DFT results

When RuIrCu₃Al₅ (Cm) is calculated with r²SCAN+SOC (remark: doubtful: it includes the strain energy of another functional's geometry), the mixing energy relative to Ir₂Cu₃Al₅ and Ru₂Cu₃Al₅ in the C2/m structure is 2.829 meV atom⁻¹.